{"formula": "Zr6AgIn", "sg": "Pm-3, cubic", "xc": "r²SCAN", "density of electronic states g(E) within roughly 0.4 eV on either side of the Fermi level [states/eV per atom]": 0.927}
{"formula": "Re3As7", "sg": "Im-3m, cubic", "case": "germanium incorporated on the arsenic sublattice (next to 1 As and 3 Re), 1 in every 28 substituted", "xc": "GGA-PBEsol", "density of electronic states g(E) within roughly 0.4 eV on either side of the Fermi level [states/eV per atom]": 0.426}
{"formula": "CrRhPtPd", "sg": "Pm, monoclinic", "case": "neutral palladium monovacancy, calculated in a cell of 32 atoms", "xc": "r²SCAN", "density of electronic states g(E) within roughly 0.4 eV on either side of the Fermi level [states/eV per atom]": 0.832, "net magnetic moment of the simulation cell (spin only) [μ_B]": 0.026, "maximum local spin moment [μ_B]": 2.848}
{"formula": "Mn4Co3", "sg": "R-3, rhombohedral", "case": "neutral cobalt-on-manganese antisite defect (next to 8 Mn), calculated in a cell of 28 atoms", "xc": "r²SCAN", "density of electronic states g(E) within roughly 0.4 eV on either side of the Fermi level [states/eV per atom]": 0.805, "spin polarization around the Fermi energy [%]": 59.69, "net magnetic moment of the simulation cell (spin only) [μ_B]": 60.87, "maximum local spin moment [μ_B]": 3.641}
{"formula": "ordered Hf0.5Zr2.5Cu5", "sg": "I4/mmm, tetragonal", "xc": "GGA-PBEsol", "density of electronic states g(E) within roughly 0.4 eV on either side of the Fermi level [states/eV per atom]": 0.629, "mixing enthalpy with respect to P4/mmm Zr3Cu5 and P4/mmm Hf3Cu5 [meV/atom]": -1.725}
{"formula": "Ti6AlAs2", "sg": "P31m", "xc": "HISS", "density of electronic states g(E) within roughly 0.4 eV on either side of the Fermi level [states/eV per atom]": 0.289}
{"formula": "cubic BaMoO3", "xc": "rMS-RPBEl", "density of electronic states g(E) within roughly 0.4 eV on either side of the Fermi level [states/eV per atom]": 0.415}
{"formula": "Sr2Pd4InAs3", "sg": "C222, orthorhombic", "case": "sodium incorporated on the strontium sublattice, 1 in every 6 substituted", "xc": "r²SCAN", "density of electronic states g(E) within roughly 0.4 eV on either side of the Fermi level [states/eV per atom]": 0.505}
{"formula": "ordered Sn0.5Ge0.5", "sg": "Cm, monoclinic", "case": "neutral lithium at an interstitial site, calculated in a cell of 36 atoms", "xc": "r²SCAN", "density of electronic states g(E) within roughly 0.4 eV on either side of the Fermi level [states/eV per atom]": 0.133}
{"formula": "L10 MnPd", "sg": "P4/mmm, tetragonal", "case": "bismuth incorporated on the manganese sublattice, 1 in every 16 substituted", "xc": "GGA-PBEsol", "density of electronic states g(E) within roughly 0.4 eV on either side of the Fermi level [states/eV per atom]": 0.496, "spin polarization around the Fermi energy [%]": 3.67, "net magnetic moment of the simulation cell (spin only) [μ_B]": 3.604, "maximum local spin moment [μ_B]": 3.794}
{"formula": "Ba3SrPt3", "sg": "R-3, rhombohedral", "xc": "HSE", "density of electronic states g(E) within roughly 0.4 eV on either side of the Fermi level [states/eV per atom]": 0.422}
{"formula": "Pd2Au5Ag", "sg": "Pbam, orthorhombic", "xc": "BEEF-vdW", "density of electronic states g(E) within roughly 0.4 eV on either side of the Fermi level [states/eV per atom]": 0.334}
{"formula": "Ir4Cu", "sg": "I4/m, tetragonal", "xc": "HSEsol", "density of electronic states g(E) within roughly 0.4 eV on either side of the Fermi level [states/eV per atom]": 0.619, "G_Hill [GPa]": 195.9, "polycrystalline Young's modulus (Hill) [GPa]": 497.9, "C11 [GPa]": 577.8, "C12 [GPa]": 252.5, "C13 [GPa]": 259.0}
{"formula": "Ca4Au2Ge", "sg": "R-3m", "xc": "r2SCAN+SOC", "density of electronic states g(E) within roughly 0.4 eV on either side of the Fermi level [states/eV per atom]": 0.378}
{"formula": "Hf3Zr3NiSb2", "sg": "P31m, trigonal", "xc": "r²SCAN", "density of electronic states g(E) within roughly 0.4 eV on either side of the Fermi level [states/eV per atom]": 0.652}
{"formula": "MgNbPd6", "sg": "P4/mmm, tetragonal", "case": "neutral palladium monovacancy (next to 4 Mg and 8 Pd), calculated in a cell of 32 atoms", "xc": "r²SCAN", "density of electronic states g(E) within roughly 0.4 eV on either side of the Fermi level [states/eV per atom]": 0.427}